formula  system  functional  distance between the Mo–Mo neighbours stretched most by the load at 0% strain [angstrom]  radius of the largest empty sphere between nuclei at 0% strain [angstrom]
Σ13 (431)[-111] symmetric tilt grain boundary in bcc Mo  boundary-normal tension at 0 K under lateral constraint, 40-site bicrystal (narrowest 2.7 Å across), GB-to-GB distance 13 Å, 450 eV cutoff energy, strain relative to the clean cell's length  r2SCAN  2.49  2.0